DFT results

RPBE on r²SCAN geometries run on IrAl in Pm-3m, Cd migration by the vacancy mechanism, on Al's site, paired with a vacancy of Al (remark: not checked against measurements; activation energies built on it missed their lab check) finished: E_m (3D) = 2.02 eV, E_saddle,max (solute hops) − E_min (solute–vacancy pair) = 2.02 eV
r²SCAN run on cubic HfC in Fm-3m, no. 225, Sb diffusion by exchange with a vacancy, substituting for C, as a complex with a vacant C site (remark: not checked against measurements; activation energies built on it missed their lab check) finished: E_m (3D) = 4.03 eV, E_saddle,max (solute hops) − E_min (solute–vacancy pair) = 3.50 eV
optB86b-vdW on r²SCAN geometries run on hexagonal MoC in P-6m2, no. 187, migration of the Pd interstitial (remark: not checked against measurements) finished: migration barrier within the (001) plane = 1.66 eV, E_m (3D) = 3.14 eV, formation energy of the highest transition state for Pd migration, referenced to bulk Pd = 10.99 eV, E_int − E_min, with E_int for the true interstitial and E_min for the lowest-energy form, on a host site = 1.03 eV, activation energy for migration as a true interstitial, with no stop on a host atom's site = 2.53 eV
r²SCAN run on orthorhombic Si2N2O in Cmc21, no. 36, migration of the Mo interstitial, path: the lowest for long-range travel along one line, charge +2 (remark: not checked against measurements) finished: migration energy ΔE_m = 0.47 eV
r²SCAN run on NbB2 in P6/mmm, Al migration by the vacancy mechanism, on Nb's site, paired with a vacancy of Nb (remark: not checked against measurements; the ideal crystal is unstable in this method; activation energies built on it missed their lab check) finished: migration barrier within the (001) plane = 5.13 eV, upper bound on the 3D migration barrier = 8.03 eV, E_saddle,max (solute hops) − E_min (solute–vacancy pair) = 1.22 eV
r²SCAN run on NiSi2 in Fm-3m, Cd migration by the vacancy mechanism, on Si's site, paired with a vacancy of Si (remark: not checked against measurements; an upper bound; activation energies built on it missed their lab check) finished: E_m (3D) = 1.23 eV, E_saddle,max (solute hops) − E_min (solute–vacancy pair) = 0.49 eV
PBEsol on r²SCAN geometries run on cubic AlRh in Pm-3m, no. 221, Ga diffusion by exchange with a vacancy, substituting for Rh, as a complex with a vacant Rh site (remark: not checked against measurements; an upper bound; activation energies built on it missed their lab check) finished: E_m (3D) = 3.43 eV, E_saddle,max (solute hops) − E_min (solute–vacancy pair) = 0.98 eV
RPBE run on diffusion of the pair of substitutional B and a vacancy on Si sites in bulk tetragonal WSi2 (remark: the same calculation in r2SCAN missed its lab check) finished: activation barrier for migration = 0.64 eV
r²SCAN run on diffusion of the Al vacancy in bulk θ-CuAl2 (remark: this method missed its lab check) finished: activation barrier for migration = 0.56 eV
r²SCAN run on diffusion of the pair of substitutional S and a vacancy on Ni sites along the Σ7 (321)[-111] symmetric tilt grain boundary in CsCl-type NiAl (remark: not checked against measurements) finished: migration energy barrier in the [-111] direction = 1.94 eV, migration energy barrier in the [1-45] direction = 2.25 eV, migration barrier along the easiest direction, referenced to bulk = -0.94 eV, migration barrier in the easiest direction minus the bulk's, plus the segregation energy = -2.66 eV
optB86b-vdW on r²SCAN geometries run on ZrSi2 in Cmcm, Sn migration by the vacancy mechanism, on Si's site, paired with a vacancy of Si, axes c < a < b (remark: not checked against measurements; activation energies built on it missed their lab check) finished: migration barrier within the (010) plane = 0.88 eV, upper bound on the 3D migration barrier = 2.31 eV, E_saddle,max (solute hops) − E_min (solute–vacancy pair) = 0.46 eV
PBEsol run on diffusion of the interstitial N along the Σ3 (112)[1-10] symmetric tilt grain boundary in L12 Al3Sc (remark: not checked against measurements) finished: migration energy barrier in the [1-10] direction = 1.23 eV, migration energy barrier in the [11-1] direction = 1.72 eV, migration barrier along the easiest direction, referenced to bulk = 0.13 eV, migration barrier in the easiest direction minus the bulk's, plus the segregation energy = -0.75 eV
PBEsol run on Si adatom on Ni/Si-terminated δ-Ni2Si(101), ideal surface with the energetically preferred termination (remark: the same calculation in r2SCAN missed its lab check on pure metals' adatoms) finished: activation energy for migration along [010] = 0.84 eV, Q_∥ (E_f + E_m) for diffusion parallel to [010], stoichiometric crystal at 300 °C = 1.03 eV
optB86b-vdW on r²SCAN geometries run on NbSi2 in P6222, Bi migration by the vacancy mechanism, on Si's site, paired with a vacancy of Si (remark: not checked against measurements; activation energies built on it missed their lab check) finished: diffusion barrier along [001] = 1.27 eV, upper bound on the 3D migration barrier = 1.36 eV, E_saddle,max (solute hops) − E_min (solute–vacancy pair) = 0.50 eV
RPBE run on orthorhombic NiSi in Pnma, no. 62, native Ni interstitial (Ni_{i}) (remark: the same calculation in r2SCAN missed its lab check on diffusion in compounds; the path runs obliquely to this direction) finished: E_m (∥ a) = 1.87 eV, diffusion activation energy Q along the a axis, defect formation plus migration, stoichiometric composition at 300 °C = 3.09 eV
PBEsol on r²SCAN geometries run on hexagonal TaN in P-6m2, no. 187, Au diffusion by exchange with a vacancy, substituting for N, as a complex with a vacant N site (remark: not checked against measurements; activation energies built on it missed their lab check) finished: migration barrier within the (001) plane = 3.98 eV, upper bound on the 3D migration barrier = 4.55 eV, E_saddle,max (solute hops) − E_min (solute–vacancy pair) = 1.59 eV
optB86b-vdW on r²SCAN geometries run on hexagonal Hf in P63/mmc, no. 194, Re diffusion by exchange with a vacancy, substituting for Hf, as a complex with a vacant Hf site (remark: not checked against measurements) finished: migration barrier within the (001) plane = 0.93 eV, upper bound on the 3D migration barrier = 1.05 eV, E_saddle,max (solute hops) − E_min (solute–vacancy pair) = 0.93 eV, binding energy of the solute–vacancy pair (positive values mean binding) = 0.19 eV
PBEsol run on quartz-type GeO2, migration of the Hf interstitial, path: the lowest for long-range travel along one line, charge +4 (remark: not checked against measurements) finished: migration energy ΔE_m = 1.05 eV
r²SCAN run on WC in P-6m2, Os migration by the vacancy mechanism, on C's site, paired with a vacancy of C (remark: not checked against measurements; an upper bound; activation energies built on it missed their lab check) finished: migration barrier within the (001) plane = 4.06 eV, upper bound on the 3D migration barrier = 5.11 eV, E_saddle,max (solute hops) − E_min (solute–vacancy pair) = 3.74 eV
HSE06 run on zircon (ZrSiO4), migration of the Ru interstitial, path: the lowest for long-range travel, charge +1 (remark: a change of spin could lower the barrier; not checked against measurements) finished: migration energy ΔE_m = 1.36 eV
RPBE on r²SCAN geometries run on orthorhombic IrSi in Pnma, no. 62, Ta diffusion by exchange with a vacancy, Ir sublattice, paired with V_Ir, lattice parameters b < a < c (remark: not checked against measurements; an upper bound; activation energies built on it missed their lab check) finished: diffusion barrier along [010] = 2.97 eV, upper bound on E_m for in-plane migration in (100) = 3.28 eV, upper bound on the 3D migration barrier = 3.39 eV, E_saddle,max (solute hops) − E_min (solute–vacancy pair) = 2.94 eV
optB86b-vdW on r²SCAN geometries run on VN in P-6m2, Si migration by the vacancy mechanism, on V's site, paired with a vacancy of V (remark: not checked against measurements; a structure wasn't relaxed in its final electronic state; activation energies built on it missed their lab check) finished: migration barrier within the (001) plane = 2.83 eV, upper bound on the 3D migration barrier = 3.29 eV, E_saddle,max (solute hops) − E_min (solute–vacancy pair) = 0.85 eV
r²SCAN run on diffusion of N_i along the (131) twin interface in TiSi2 (Strukturbericht C54), a shortest, c longest (remark: not checked against measurements) finished: migration energy barrier in the [10-1] direction = 1.73 eV, activation energy for in-plane migration normal to [10-1] = 2.03 eV, migration barrier along the easiest direction, referenced to bulk = 0.80 eV, migration barrier in the easiest direction minus the bulk's, plus the segregation energy = -0.21 eV
r²SCAN run on cubic Y2O3, migration of the Ru interstitial, path: the lowest for long-range travel, charge +2 (remark: a change of spin could lower the barrier; a doubtful electronic state; not checked against measurements) finished: migration energy ΔE_m = 3.05 eV, migration volume (positive if pressure raises the barrier) = 2.7 Å^3
HSE06 run on anatase TiO2 in I41/amd, no. 141, migration of the K interstitial, path: the lowest for long-range travel, charge +1 (remark: not checked against measurements) finished: migration energy ΔE_m = 0.78 eV, migration volume (positive if pressure raises the barrier) = 2.8 Å^3, strain derivative of the migration barrier for biaxial strain in the (001) plane (tensile positive) = -106 meV/%, min. dE_m/dε over orientations (uniaxial stress ∥ [100], tensile ε > 0) = -221 meV/%, maximum strain derivative of the migration barrier over orientations, uniaxial stress along [100] (tensile strain positive) = 137 meV/%
RPBE run on diffusion of the pair of substitutional Ti and a vacancy on Si sites in bulk tetragonal MoSi2 (remark: the same calculation in r2SCAN missed its lab check) finished: activation barrier for migration = 1.05 eV
HSE06 on r²SCAN geometries run on tetragonal Nb4N3 in I4/mmm, no. 139, Ag diffusion by exchange with a vacancy, substituting for Nb, as a complex with a vacant Nb site (remark: not checked against measurements; a hybrid on so coarse a k-mesh is unreliable in a metal; activation energies built on it missed their lab check) finished: migration barrier within the (001) plane = 4.12 eV
r²SCAN run on Mo3Si in Pm-3n, Ir migration by the interstitial mechanism (remark: not checked against measurements) finished: E_m (3D) = 1.49 eV, formation energy of the highest transition state for Ir migration, referenced to bulk Ir = 7.27 eV
RPBE on r²SCAN geometries run on trigonal Nb2N in P-31m, no. 162, Sc diffusion by exchange with a vacancy, substituting for Nb, as a complex with a vacant Nb site (remark: not checked against measurements; activation energies built on it missed their lab check) finished: migration barrier within the (001) plane = 3.01 eV, upper bound on the 3D migration barrier = 3.55 eV, E_saddle,max (solute hops) − E_min (solute–vacancy pair) = 2.20 eV
PBEsol on r²SCAN geometries run on hexagonal AlTi2C in P63/mmc, no. 194, migration of the vanadium interstitial (remark: not checked against measurements) finished: migration barrier within the (001) plane = 0.43 eV, upper bound on the 3D migration barrier = 4.82 eV, formation energy of the highest transition state for V migration, referenced to bulk V = 2.72 eV
RPBE on r²SCAN geometries run on hexagonal Ti in P63/mmc, no. 194, Cd diffusion by exchange with a vacancy, substituting for Ti, as a complex with a vacant Ti site (remark: not checked against measurements; a structure wasn't relaxed in its final electronic state) finished: migration barrier within the (001) plane = 0.69 eV, upper bound on the 3D migration barrier = 0.71 eV, E_saddle,max (solute hops) − E_min (solute–vacancy pair) = 0.56 eV, binding energy of the solute–vacancy pair (positive values mean binding) = 0.18 eV
PBEsol on r²SCAN geometries run on cubic AlOs in Pm-3m, no. 221, Re diffusion by exchange with a vacancy, Re substituting for Os together with an Os vacancy as the initial state, whose lowest-energy solute-vacancy complex places Re on an Al site (remark: not checked against measurements; an upper bound; activation energies built on it missed their lab check) finished: E_m (3D) = 2.89 eV, E_saddle,max (solute hops) − E_min (solute–vacancy pair) = 2.16 eV